Within r²SCAN+D3(BJ), C28H18N2O2 (P21/c) (at 6 GPa) is found to have a lowest optical phonon at the zone centre (negative if imaginary) of 27.87 cm⁻¹.